Formula & Case & Method & Remark & Length of the new H-Hf bond in the product [Å] \\
\hline
F-terminated m-HfO$_{2}$($\bar{1}$11) (18.3 F nm⁻²) & ligand transfer F* + SiH4 → H* + SiH3F, which hands H to a top Hf atom (originally bonded to 5 F and 3 O), surface unit cell of 1.31 nm² & r²SCAN+rVV10 & the product has a lower form; the starting site has a lower form; the surface is metastable, as it has a lower form & 1.81 \\